Compound  Space group  Case  Functional  Remark  Result
Sr$_3$Ga$_2$O$_6$  I4/mmm  -  PBEsol  -  elastic constant C13 64.41 GPa; elastic constant C33 215.6 GPa; elastic constant C44 58.60 GPa; Poisson's ratio (Hill average) 0.298
Pt$_2$NiCuAl$_6$  P3m1  -  r²SCAN  -  density of states within about 0.2 eV of the Fermi level 0.191 states/eV per atom
MgLa3Al2  P-3m1  -  PBEsol  -  elastic constant C33 107.2 GPa; elastic constant C44 23.52 GPa; Poisson's ratio (Hill average) 0.254; longitudinal speed of sound in a polycrystal 4.061 km/s; transverse speed of sound in a polycrystal 2.333 km/s; elastic Debye temperature 256.1 K
SrLaCuTe$_3$  Cmcm  Mg at the Cu position (MgCu), on 1 of 6 sublattice sites  PET-OMat-S+D3(BJ) (machine-learned potential)  -  substitution energy -0.7 eV
SrAgZn  P$\bar{6}$2m  -  r²SCAN  -  lattice constant a 7.566 Å; lattice constant c 4.480 Å; density 5.851 g/cm³; mean distance to the nearest neighbour 2.964 Å; mean distance from Ag to its 9 nearest neighbours 3.065 Å
CaGe$_2$As$_2$  R$\bar{3}$m  -  rVV10  without LO-TO splitting  highest zone-center phonon frequency 216 cm⁻¹
In$_2$Te  C2/m  (110) facet, 8.2 Å thick film  PBEsol  -  ionization potential 4.5 eV
TiVMo$_2$N$_4$  P3m1  Sn at the vanadium position (Sn$_{V}$), on 1 of 4 sublattice sites  PBEsol  -  substitution energy 5.6 eV